DFT results

| Formula | Symmetry | Case | Method | Result |
|---|---|---|---|---|
| PbSn3O4 | #38 | 2D slab, 1 monolayer | PBE+D3(BJ) | computed band gap 2.6 eV |
| Ga6PAs5 | P3m1 | - | PBE+D3(BJ) | computed widest gap near the Fermi level 0.681 eV; computed gap between filled and empty levels 0.681 eV |
| InBP2(11-20) surface | #160 | film 3.6 angstroms in thickness | optB86b-vdW | ionization energy 5.5 eV |
| Ba2BiTaO6(010) surface | #12 | film 9.0 angstroms in thickness | PBEsol | surface energy 0.9 J/m² |